Hf3TaC4 (space group Pm-3m) was studied in r2SCAN, where its density ρ equals 13.13 g/cm³, its decomposition energy ΔEd (compound minus competing phases) equals 15 meV per atom, its cohesive energy of the solid equals 8.19 eV per atom and its DOS at the Fermi level equals 0.18 per eV per atom.

(XeF5)(BF4) (space group P4/n) was studied in r²SCAN+D4, where its density ρ equals 3.43 g/cm³ and its decomposition energy ΔEd (compound minus competing phases) equals -39 meV per atom.

Within r²SCAN+rVV10, Rb2Tl8S5 (space group C2/m) is found to have a density ρ of 6.85 g/cm³, a decomposition energy ΔEd (compound minus competing phases) of 32 meV per atom and a cohesive energy of the solid of 2.96 eV per atom.

Within PBE, Pd8As (space group Cmmm) is found to have a density ρ of 10.77 g/cm³, a decomposition energy ΔEd (compound minus competing phases) of 9 meV per atom, a cohesive energy of the solid of 3.80 eV per atom and a DOS at the Fermi level of 1.00 per eV per atom.

SrB2C6 (space group P6/mmm) was studied in LDA, where its density ρ equals 2.79 g/cm³ and its DOS at the Fermi level equals 0.033 per eV per atom.

Ag2HgBr4 (space group Cmmm) was studied in r²SCAN+rVV10, where its density ρ equals 6.57 g/cm³, its decomposition energy ΔEd (compound minus competing phases) equals 9 meV per atom and its cohesive energy of the solid equals 2.33 eV per atom.

Within r²SCAN+U, Tl2NiMnCl6 (space group P4/mbm) is found to have a density ρ of 5.10 g/cm³ and a decomposition energy ΔEd (compound minus competing phases) of 24 meV per atom.

Within r2SCAN, BaLaCu4O8 (space group I-4) is found to have a density ρ of 6.20 g/cm³, a decomposition energy ΔEd (compound minus competing phases) of 25 meV per atom, a cohesive energy of the solid of 4.79 eV per atom and a DOS at the Fermi level of 0.20 per eV per atom.

Bi2MoO6 (space group Cmce) was studied in r2SCAN, where its density ρ equals 8.41 g/cm³, its decomposition energy ΔEd (compound minus competing phases) equals 59 meV per atom and its cohesive energy of the solid equals 4.71 eV per atom. As measured, Bi2MoO6 (γ, Pca21) has a density of 8.25 g/cm³ (X-ray density, X-ray diffraction).

Gd2Be2O5 (space group C2/c) was studied in PBE, where its density ρ equals 7.08 g/cm³, its decomposition energy ΔEd (compound minus competing phases) equals 78 meV per atom and its cohesive energy of the solid equals 6.44 eV per atom.

Cs4PbMnTe4 (space group I-4) was studied in PBE, where its density ρ equals 4.64 g/cm³, its decomposition energy ΔEd (compound minus competing phases) equals 50 meV per atom and its cohesive energy of the solid equals 2.69 eV per atom.

Au2ReCl6 (space group P21/c) was studied in r²SCAN+rVV10, where its density ρ equals 5.88 g/cm³, its decomposition energy ΔEd (compound minus competing phases) equals 76 meV per atom, its cohesive energy of the solid equals 3.18 eV per atom and its DOS at the Fermi level equals 0.19 per eV per atom.